Formula & Space group & Theory & Calculated band gap E_g [eV] \\
\hline
F6K3Np & P2_1/c, No. 14 & HSE & 2.6 \\
BKO3Sr & P6_3/mmc, No. 194 & HSE & 4.5 \\